Simulation summary

α-ThSi2-type LaSi2 by vdW-DF-cx → heat of formation -0.72 eV per atom; vs lab value: formation enthalpy -44.4 kcal/mol (298 K)
CsTlPb [Cm, No. 8] by r²SCAN → heat of formation -0.26 eV per atom